We ran r2SCAN on ZrTa$_{3}$Si$_{4}$ (space group No. 25) and found that its density of states within about 0.2 eV of the Fermi energy is 0.421 states/eV per atom.
When ordered MoS$_{1.5}$Te$_{0.5}$ (space group No. 187) (biaxial ε$_{∥}$ = -1%, (0001) plane) is calculated with PBE+D3(BJ), the a-axis lattice constant is 3.195 Å, the length of lattice vector c is 25.09 Å, the theoretical density is 6.224 g/cm³, the mean distance to the closest neighbouring atom is 2.480 Å, the distance from sulfur to the closest atom in its first coordination shell is 2.409 Å and the longest S–X distance (X = first-shell neighbor) is 2.411 Å.
We ran GW (G₀W₀@PBE) on half-Heusler TaFeSb (biaxial ε$_{∥}$ = -0.5%, (001) plane) and found that its calculated lowest direct bandgap is 1.066 eV.
When Li$_{2}$Co$_{3}$TaO$_{8}$ (space group No. 166) is calculated with PBE (remark: doubtful: it includes the strain energy of another functional's geometry), the formation energy per atom is -1.7 eV/atom.